Simulation summary

r2SCAN on HSE06 geometries run on B4 zinc oxide, interstitial lithium atom adjacent to zinc-site silver (Li_{i}–Ag_{Zn}), charge +1, spin 1/2, about Cs symmetry, nucleus: O with 4 Zn at 1.94 to 1.98 Å, 4.55 Å from the atom with the most spin finished: CQ(¹⁷O) = 0.24 MHz, local spin population from Voronoi analysis = 0.016 electrons
LAK on r2SCAN geometries run on amorphous In-Ga oxide (In:Ga = 3:1), O atom (bonded to 3 In; 2.52 Å from the defect) at interstitial H (charge +1; as a hydroxyl; nearest metals In at 2.4 Å, In at 2.6 Å, In at 2.6 Å, In at 2.8 Å and In at 2.9 Å) (remark: such values missed their lab check; a learned potential made the glass) finished: ¹⁷O quadrupole coupling constant (C_Q) = 4.93 MHz
all-electron r2SCAN ΔSCF on r2SCAN+rVV10 geometries run on gaseous sulfur dioxide (SO2), S atom (bonded to 2 O), gas phase, single molecule finished: ΔEB(S 2p3/2) relative to S bound to 2 H in H2S(g) = 4.31 eV
RPBE//r2SCAN+rVV10 run on non-crystalline Si3N4 with areal densities of 4.3 fluorine atoms/nm² and 4.3 NH groups/nm², etch step (*N)2(*NH)SiF + H2O(g) → (*N)(*NH)SiF(OH) + *NH (H2O breaking the Si-N back bond (to *N)), cleavage of the 1.84 Å bond of the Si initially coordinated by F at 1.59 Å and N at 1.69, 1.80 and 1.84 Å, cell area 1.16 nm² (remark: not checked against measurements; one patch of a glass that a learned potential made; one site of one small amorphous model; the surface is metastable, as it has a lower form) finished: reactant adsorption energy (negative if bound) = -0.19 eV